First-principles data

Within DFT-r2SCAN, vacancy-mediated Sc diffusion in Ru1 Si1 in No. 221 (Si-substitutional, in a pair with V_Si, rich limits at Δμ_i = 0 or zero vacancy formation energy, whichever is reached first, without other compounds) (remark: this method missed its lab check; diffusion in real samples may be far faster) is found to have an activation energy of diffusion with equilibrium vacancies (Ru-rich) of 3.56 eV and an activation energy of diffusion with equilibrium vacancies (Si-rich) of 3.83 eV.
Vacancy-mediated In diffusion in C1 Ta1 in No. 225 (C-substitutional, in a pair with V_C, rich limits at Δμ_i = 0 or zero vacancy formation energy, whichever is reached first, without other compounds) was studied in PBEsol on r2SCAN geometries (remark: the same calculation in r2SCAN missed its lab check; diffusion in real samples may be far faster), where its activation energy of diffusion with equilibrium vacancies (Ta-rich) equals 2.97 eV and its activation energy of diffusion with equilibrium vacancies (C-rich) equals 3.39 eV.
Vacancy-mediated Bi diffusion in Al2 Cu1 in No. 140 (Al-substitutional, in a pair with V_Al, rich limits at Δμ_i = 0 or zero vacancy formation energy, whichever is reached first, without other compounds) was studied in RPBE on r2SCAN geometries (remark: the same calculation in r2SCAN missed its lab check; an upper bound; diffusion in real samples may be far faster), where its activation energy of diffusion with equilibrium vacancies (Cu-rich) equals 1.46 eV and its activation energy of diffusion with equilibrium vacancies (Al-rich) equals 1.69 eV.
Within DFT-r2SCAN, vacancy-mediated Sc diffusion in C1 Ti1 in No. 225 (Ti-substitutional, in a pair with V_Ti, rich limits at Δμ_i = 0 or zero vacancy formation energy, whichever is reached first, without other compounds) (remark: this method missed its lab check; an upper bound; a lower path may be missing; diffusion in real samples may be far faster) is found to have an activation energy of diffusion with equilibrium vacancies (Ti-rich) of 10.80 eV and an activation energy of diffusion with equilibrium vacancies (C-rich) of 10.00 eV.
Within optB86b-vdW on r2SCAN geometries, vacancy-mediated Zr self-diffusion in Si2 Zr1 in No. 63 (self-diffusion, c < a < b setting, each rich limit at the elemental reference or where the vacancy formation energy reaches zero, other phases ignored) (remark: the same calculation in r2SCAN missed its lab check; a lower path may be missing; diffusion in real samples may be far faster) is found to have an activation energy of diffusion with equilibrium vacancies (Zr-rich) of 8.76 eV and an activation energy of diffusion with equilibrium vacancies (Si-rich) of 6.75 eV.
Os migration by the vacancy mechanism in MoSi2 in I4/mmm (on Mo's site, paired with a vacancy of Mo, rich limits set by the pure elements or spontaneous vacancies, ignoring other compounds) was studied in optB86b-vdW on r2SCAN geometries (remark: the same calculation in r2SCAN missed its lab check; may not be converged with the cell's size; an upper bound; diffusion in real samples may be far faster), where its activation energy of diffusion with equilibrium vacancies (Mo-rich) equals 9.34 eV and its activation energy of diffusion with equilibrium vacancies (Si-rich) equals 7.96 eV.
Within RPBE on r2SCAN geometries, Ni migration by the vacancy mechanism in NbN in P-6m2 (on N's site, paired with a vacancy of N, rich limits set by the pure elements or spontaneous vacancies, ignoring other compounds) (remark: the same calculation in r2SCAN missed its lab check; diffusion in real samples may be far faster) is found to have an activation energy of diffusion with equilibrium vacancies (Nb-rich) of 3.47 eV and an activation energy of diffusion with equilibrium vacancies (N-rich) of 5.38 eV.
Within PBEsol on r2SCAN geometries, vacancy-mediated Mn diffusion in C1 Mo1 in No. 187 (C-substitutional, in a pair with V_C, rich limits at Δμ_i = 0 or zero vacancy formation energy, whichever is reached first, without other compounds) (remark: the same calculation in r2SCAN missed its lab check; diffusion in real samples may be far faster) is found to have an activation energy of diffusion with equilibrium vacancies (Mo-rich) of 3.81 eV and an activation energy of diffusion with equilibrium vacancies (C-rich) of 4.26 eV.
Within RPBE on r2SCAN geometries, Pt migration by the vacancy mechanism in Hf in P63/mmc (on Hf's site, paired with a vacancy of Hf) (remark: the same calculation in r2SCAN missed its lab check on differences between solutes) is found to have an activation energy of diffusion with equilibrium vacancies of 2.84 eV and an activation energy of diffusion at a fixed vacancy concentration of 0.60 eV.
Within RPBE on r2SCAN geometries, vacancy-mediated K diffusion in Al3 Ni2 in No. 164 (Al-substitutional, in a pair with V_Al, rich limits at Δμ_i = 0 or zero vacancy formation energy, whichever is reached first, without other compounds) (remark: the same calculation in r2SCAN missed its lab check; an upper bound; diffusion in real samples may be far faster) is found to have an activation energy of diffusion with equilibrium vacancies (Ni-rich) of 1.67 eV and an activation energy of diffusion with equilibrium vacancies (Al-rich) of 2.66 eV.
Li migration by the vacancy mechanism in ZrB2 in P6/mmm (on Zr's site, paired with a vacancy of Zr, rich limits set by the pure elements or spontaneous vacancies, ignoring other compounds) was studied in RPBE on r2SCAN geometries (remark: the same calculation in r2SCAN missed its lab check; may not be converged with the cell's size; a lower, disordered structure isn't counted; diffusion in real samples may be far faster), where its activation energy of diffusion with equilibrium vacancies (Zr-rich) equals 9.78 eV and its activation energy of diffusion with equilibrium vacancies (B-rich) equals 6.79 eV.
Vacancy-mediated Os diffusion in Al1 Sc1 in No. 221 (starting pair Os_Sc–V_Sc, lowest pair with Os at Al's site, elemental or spontaneous-vacancy rich limits, no competing compounds) was studied in optB86b-vdW on r2SCAN geometries (remark: the same calculation in r2SCAN missed its lab check; diffusion in real samples may be far faster), where its activation energy of diffusion with equilibrium vacancies (Sc-rich) equals 2.29 eV and its activation energy of diffusion with equilibrium vacancies (Al-rich) equals 1.33 eV.
Within optB86b-vdW on r2SCAN geometries, Mo migration by the vacancy mechanism in NiSi2 in Fm-3m (on Ni's site, paired with a vacancy of Ni, rich limits set by the pure elements or spontaneous vacancies, ignoring other compounds) (remark: the same calculation in r2SCAN missed its lab check; an upper bound; diffusion in real samples may be far faster) is found to have an activation energy of diffusion with equilibrium vacancies (Ni-rich) of 4.77 eV and an activation energy of diffusion with equilibrium vacancies (Si-rich) of 3.79 eV.
Within RPBE on r2SCAN geometries, Bi migration by the vacancy mechanism in ZrC in Fm-3m (on Zr's site, paired with a vacancy of Zr, rich limits set by the pure elements or spontaneous vacancies, ignoring other compounds) (remark: the same calculation in r2SCAN missed its lab check; an upper bound; a lower path may be missing; diffusion in real samples may be far faster) is found to have an activation energy of diffusion with equilibrium vacancies (Zr-rich) of 8.97 eV and an activation energy of diffusion with equilibrium vacancies (C-rich) of 8.09 eV.
Within optB86b-vdW on r2SCAN geometries, vacancy-mediated Bi diffusion in Al1 Ru1 in No. 221 (Ru-substitutional, in a pair with V_Ru, rich limits at Δμ_i = 0 or zero vacancy formation energy, whichever is reached first, without other compounds) (remark: the same calculation in r2SCAN missed its lab check; may not be converged with the cell's size; an upper bound; diffusion in real samples may be far faster) is found to have an activation energy of diffusion with equilibrium vacancies (Ru-rich) of 3.79 eV and an activation energy of diffusion with equilibrium vacancies (Al-rich) of 2.53 eV.
Vacancy-mediated In diffusion in N1 Ti1 in No. 225 (N-substitutional, in a pair with V_N, rich limits at Δμ_i = 0 or zero vacancy formation energy, whichever is reached first, without other compounds) was studied in PBEsol on r2SCAN geometries (remark: the same calculation in r2SCAN missed its lab check; an upper bound; diffusion in real samples may be far faster), where its activation energy of diffusion with equilibrium vacancies (Ti-rich) equals 3.01 eV and its activation energy of diffusion with equilibrium vacancies (N-rich) equals 5.55 eV.
Within PBEsol on r2SCAN geometries, vacancy-mediated K diffusion in W in No. 223 (replacing tungsten, with a tungsten-site vacancy as its partner) (remark: the same calculation in r2SCAN missed its lab check on differences between solutes) is found to have an activation energy of diffusion with equilibrium vacancies of 5.38 eV and an activation energy of diffusion at a fixed vacancy concentration of 1.63 eV.
Within optB86b-vdW on r2SCAN geometries, Rh migration by the vacancy mechanism in MoN in Pnma (on Mo's site, paired with a vacancy of Mo, axes b < c < a, rich limits set by the pure elements or spontaneous vacancies, ignoring other compounds) (remark: the same calculation in r2SCAN missed its lab check; the perfect host can distort, which makes this less sure; diffusion in real samples may be far faster) is found to have an activation energy of diffusion with equilibrium vacancies (Mo-rich) of 3.64 eV and an activation energy of diffusion with equilibrium vacancies (N-rich) of 2.57 eV.
Within PBEsol on r2SCAN geometries, vacancy-mediated Co diffusion in Al1 Os1 in No. 221 (Al-substitutional, in a pair with V_Al, rich limits at Δμ_i = 0 or zero vacancy formation energy, whichever is reached first, without other compounds) (remark: the same calculation in r2SCAN missed its lab check; an upper bound; diffusion in real samples may be far faster) is found to have an activation energy of diffusion with equilibrium vacancies (Os-rich) of 6.04 eV and an activation energy of diffusion with equilibrium vacancies (Al-rich) of 6.75 eV.
Within optB86b-vdW on r2SCAN geometries, vacancy-mediated Be diffusion in N1 Ta2 in No. 162 (Ta-substitutional, in a pair with V_Ta, rich limits at Δμ_i = 0 or zero vacancy formation energy, whichever is reached first, without other compounds) (remark: the same calculation in r2SCAN missed its lab check; diffusion in real samples may be far faster) is found to have an activation energy of diffusion with equilibrium vacancies (Ta-rich) of 5.46 eV and an activation energy of diffusion with equilibrium vacancies (N-rich) of 3.92 eV.
Li migration by the vacancy mechanism in Al in Fm-3m (on Al's site, paired with a vacancy of Al) was studied in DFT-r2SCAN (remark: this method missed its lab check on differences between solutes), where its activation energy of diffusion with equilibrium vacancies equals 1.53 eV and its activation energy of diffusion at a fixed vacancy concentration equals 0.80 eV.
Vacancy-mediated Mo diffusion in N1 V2 in No. 162 (at a V lattice site with a paired V vacancy, rich limits bounded by the pure elements or by spontaneously forming vacancies, no competing compounds included) was studied in PBEsol on r2SCAN geometries (remark: the same calculation in r2SCAN missed its lab check; a lower path may be missing; diffusion in real samples may be far faster), where its activation energy of diffusion with equilibrium vacancies (V-rich) equals 5.51 eV and its activation energy of diffusion with equilibrium vacancies (N-rich) equals 3.82 eV.
Vacancy-mediated Fe diffusion in Al2 Pt1 in No. 225 (Al-substitutional, in a pair with V_Al, rich limits at Δμ_i = 0 or zero vacancy formation energy, whichever is reached first, without other compounds) was studied in optB86b-vdW on r2SCAN geometries (remark: the same calculation in r2SCAN missed its lab check; diffusion in real samples may be far faster), where its activation energy of diffusion with equilibrium vacancies (Pt-rich) equals 1.91 eV and its activation energy of diffusion with equilibrium vacancies (Al-rich) equals 3.24 eV.
Within PBEsol on r2SCAN geometries, vacancy-mediated Zn diffusion in C1 Hf1 in No. 225 (C-substitutional, in a pair with V_C, rich limits at Δμ_i = 0 or zero vacancy formation energy, whichever is reached first, without other compounds) (remark: the same calculation in r2SCAN missed its lab check; diffusion in real samples may be far faster) is found to have an activation energy of diffusion with equilibrium vacancies (Hf-rich) of 3.56 eV and an activation energy of diffusion with equilibrium vacancies (C-rich) of 4.78 eV.
Within optB86b-vdW on r2SCAN geometries, La migration by the vacancy mechanism in RuTi in Pm-3m (starting from La on Ru's site and a vacancy of Ru, whose lowest pair has La moved to Ti's site, rich limits set by the pure elements or spontaneous vacancies, ignoring other compounds) (remark: the same calculation in r2SCAN missed its lab check; a structure wasn't relaxed in its final electronic state; may not be converged with the cell's size; an upper bound; diffusion in real samples may be far faster) is found to have an activation energy of diffusion with equilibrium vacancies (Ru-rich) of 5.79 eV and an activation energy of diffusion with equilibrium vacancies (Ti-rich) of 4.27 eV.
Vacancy-mediated Bi diffusion in C1 Mo2 in No. 60 (on the Mo site, paired with a V_Mo, axes a < c < b, rich limits from the pure elements or spontaneous vacancy formation, competing phases ignored) was studied in PBEsol on r2SCAN geometries (remark: the same calculation in r2SCAN missed its lab check; diffusion in real samples may be far faster), where its activation energy of diffusion with equilibrium vacancies (Mo-rich) equals 5.05 eV and its activation energy of diffusion with equilibrium vacancies (C-rich) equals 4.74 eV.
Within DFT-r2SCAN, vacancy-mediated Cr diffusion in Mo1 P1 in No. 187 (Mo-substitutional, in a pair with V_Mo, rich limits at Δμ_i = 0 or zero vacancy formation energy, whichever is reached first, without other compounds) (remark: this method missed its lab check; diffusion in real samples may be far faster) is found to have an activation energy of diffusion with equilibrium vacancies (Mo-rich) of 6.18 eV and an activation energy of diffusion with equilibrium vacancies (P-rich) of 4.77 eV.
Vacancy-mediated Zr diffusion in Al3 Ru2 in No. 139 (starting pair Zr_Ru–V_Ru, lowest pair with Zr at Al's site, elemental or spontaneous-vacancy rich limits, no competing compounds) was studied in optB86b-vdW on r2SCAN geometries (remark: the same calculation in r2SCAN missed its lab check; diffusion in real samples may be far faster), where its activation energy of diffusion with equilibrium vacancies (Ru-rich) equals 5.05 eV and its activation energy of diffusion with equilibrium vacancies (Al-rich) equals 3.38 eV.
Vacancy-mediated Os diffusion in Nb1 Si2 in No. 180 (Nb-substitutional, in a pair with V_Nb, rich limits at Δμ_i = 0 or zero vacancy formation energy, whichever is reached first, without other compounds) was studied in DFT-r2SCAN (remark: this method missed its lab check; an upper bound; diffusion in real samples may be far faster), where its activation energy of diffusion with equilibrium vacancies (Nb-rich) equals 8.78 eV and its activation energy of diffusion with equilibrium vacancies (Si-rich) equals 7.18 eV.
Ge migration by the vacancy mechanism in Nb4N3 in I4/mmm (on Nb's site, paired with a vacancy of Nb, rich limits set by the pure elements or spontaneous vacancies, ignoring other compounds) was studied in RPBE on r2SCAN geometries (remark: the same calculation in r2SCAN missed its lab check; diffusion in real samples may be far faster), where its activation energy of diffusion with equilibrium vacancies (Nb-rich) equals 4.31 eV and its activation energy of diffusion with equilibrium vacancies (N-rich) equals 2.94 eV.
Os migration by the vacancy mechanism in Ta2AlC in P63/mmc (on Al's site, paired with a vacancy of Al) was studied in RPBE on r2SCAN geometries (remark: the same calculation in r2SCAN missed its lab check; diffusion in real samples may be far faster), where its activation energy of diffusion with equilibrium vacancies (against bulk Al) equals 3.76 eV.
Within optB86b-vdW on r2SCAN geometries, Cr migration by the vacancy mechanism in Re in P63/mmc (on Re's site, paired with a vacancy of Re) (remark: the same calculation in r2SCAN missed its lab check on differences between solutes) is found to have an activation energy of diffusion with equilibrium vacancies of 4.72 eV and an activation energy of diffusion at a fixed vacancy concentration of 1.39 eV.